First-principles data

amorphous InGaZnO4 with a low mass density of 5.53 g cm⁻³, Ga atom (bonded to 4 O; 2.80 Å from the defect) at interstitial H (charge +1; as a hydroxyl; nearest metals In at 2.6 Å, In at 2.6 Å, In at 2.7 Å, Ga at 2.8 Å and Ga at 2.8 Å) by HSE06 on r²SCAN geometries (remark: such values missed their lab check; a learned potential made the glass; includes a lasting rearrangement of the glass) => ⁷¹Ga NMR quadrupolar coupling parameter C_Q -15.5 MHz